Calculated properties

With HSE06, we obtain for ZnSO4 [F-43m, no. 216] a computed bandgap of 6.46 eV.
Calculations on KSc3O5 [R32, no. 155] with PBE yield a computed Eg (direct) of 4.11 eV.
With r2SCAN, we obtain for orthorhombic SrUO4 an E_f of -3.43 eV/atom. In the lab, SrUO4 (Pbcm) shows a formation enthalpy of -1990.8 kJ/mol (β (orthorhombic), 298.15 K, solution calorimetry).
With PBE, we obtain for ErRhAl [Pnma, no. 62] an E_f of -0.93 eV/atom.
With r2SCAN+U, we obtain for Ni2Co2O5 [C2/m] a maximum local magnetic moment of 1.65 μB, a saturation magnetic polarisation Js of 0.00 T and an energetic preference for ferromagnetism over the lowest-lying alternative ordering of -79 meV per magnetic atom.
Calculations on CsGaTeS [Immm, no. 71] with r2SCAN yield a calculated density of 4.04 g/cm³, an energy relative to competing phases of 27 meV/atom and an E_coh of 3.24 eV/atom.
Calculations on Cu3PSe3S [Pmn21, no. 31] with r2SCAN+D3 yield a calculated density of 5.32 g/cm³ and an energy relative to competing phases of -1 meV/atom.
With r2SCAN, we obtain for CaFe2S4 [Cccm, no. 66] a cell volume per atom of 21.4 Å³/atom.